Computed values

compound  space group  functional  max. long-lived d moment (PM state) [μ_B]  largest instantaneous d-shell magnetic moment [μ_B]
Mn-Co-Al compound Mn2CoAl  F-43m  PBEsol+DMFT  3.161  3.417